DFT results

Calculations on a Ga atom (bonded to 4 O; 3.47 Å from the defect) at an O vacancy (charge 0; the missing O was bonded to 1 In, 1 Ga and 1 Zn; nearest metals Ga at 1.5 Å, In at 1.9 Å, Zn at 2.2 Å, Ga at 3.3 Å and Ga at 3.4 Å) in low-density amorphous InGaZnO₄ (4.75 g/cm³) with LAK on r2SCAN geometries (remark: such values missed their lab check; a learned potential made the glass; the sign means little, as η is near 1) yield a quadrupole interaction constant C_Q of the ⁷¹Ga nucleus of 16.8 MHz.